First-principles data

HSE06 predicts that Co$_6$PtGe$_4$ (P3m1) (+1.5% (0001) biaxial strain) has a calculated band gap E$_g$ of 0.00 eV.
HSE06 predicts that Mo$_2$Co (I4/mcm) (uniaxial strain ε = -1.5% along [110]) has a calculated band gap E$_g$ of 0.00 eV.
HSEsol predicts that ordered Ba$_2$Sn$_{0.75}$Ge$_{0.25}$P$_2$ (P1) (-2.4% (001) biaxial strain) has a calculated band gap E$_g$ of 0.72 eV.
r²SCAN predicts that SnS$_3$ (P4/nmm) has a calculated band gap E$_g$ of 0.00 eV.
TPSS predicts that V$_4$WIr$_5$ (P4/mmm) has a calculated band gap E$_g$ of 0.00 eV.
PBEsol gives MnRu$_4$Pb$_3$ (I4/mmm) (+0.8% (001) biaxial strain) a calculated band gap E$_g$ of 0.00 eV.
HSE06 predicts that ordered Ba$_{0.5}$Sr$_{0.5}$Tl$_2$O$_2$ (P2/m) has a calculated band gap E$_g$ of 2.02 eV.
r2SCAN+D3(BJ)-ATM predicts that C$_{13}$H$_{10}$N$_4$O$_5$ (C2) has a calculated band gap E$_g$ of 2.05 eV.
GW (G₀W₀@r2SCAN) predicts that cadmium metaborate (I4/m) (uniaxial strain ε = -1.2% along [001]) has a calculated band gap E$_g$ of 4.94 eV.
r2SCAN+rVV10 predicts that PoBiBr (P3m1) has a calculated band gap E$_g$ of 0.93 eV.
MN12-SX gives ordered GeS$_{1.25}$Te$_{0.75}$ (P3m1) a calculated band gap E$_g$ of 0.00 eV.
PBEsol predicts that tetragonal beta-bismuth trioxide has a calculated band gap E$_g$ of 1.35 eV. In the lab, it shows a band gap of 2.58 eV (β, indirect).